First-principles data

When monoclinic Sn₂VSe₆ in C2/m, monoclinic (+3% uniaxial strain along [010]) is calculated with N12-SX, the highest spin moment of any atom is 1.276 Bohr magnetons.

When Rb3CrO8 in I-42m is calculated with RS-DDH, the highest spin moment of any atom is 1.479 Bohr magnetons.

We ran PBEsol+U on MnB2GeO6 in R-3 (spins ferromagnetic) and found that its highest spin moment of any atom is 4.660 Bohr magnetons.

We ran HISS on monoclinic copper molybdate in C2/c, monoclinic and found that its highest spin moment of any atom is 0.808 Bohr magnetons.

We ran LDA on tetragonal Al₄Cu₂CoTa in P4/mmm, tetragonal (remark: doubtful) and found that its highest spin moment of any atom is 0.000 Bohr magnetons.

When trigonal OsMnBaO₆ in P312, trigonal is calculated with r²SCAN, the highest spin moment of any atom is 2.848 Bohr magnetons.

When rhombohedral MnIn₃Cd₂S₈ in R3̄m, rhombohedral (on the lattice of Mg2In3MnS8) is calculated with HSE06, the highest spin moment of any atom is 4.138 Bohr magnetons.

We ran r²SCAN on monoclinic CrFeLiF₆ in C2/c, monoclinic and found that its highest spin moment of any atom is 3.750 Bohr magnetons.